DFT results

| Compound | System | Method | Remark | Emission linewidth at 0 K for electron capture by the +1 charge state [eV] |
|---|---|---|---|---|
| m-hafnium dioxide | W_{i}, net spin 1 μB at charge +1 and 0 μB at charge 0 | DD-r2SCAN | the spin is unsure; such values missed their lab check | 0.44 |